h-BN, boron–boron defect pair (B_N–B_N), at the measured lattice, charge -1, spin 1/2, about Cs symmetry, nucleus: B with 3 N at 1.45 to 1.47 Å, 3.1 Å from the atom with the most spin, mean of 2 alike | HSE06 hybrid DFT (remark: in a test radical the isotropic part was over 25% off the all-electron value) | principal ¹¹B hyperfine coupling constant of smallest magnitude 0.26 MHz | middle ¹¹B hyperfine tensor eigenvalue (ordered by magnitude) -0.67 MHz | largest-magnitude principal value of the ¹¹B hyperfine tensor 2.30 MHz | core polarisation term of the ¹¹B isotropic HFCC -1.56 MHz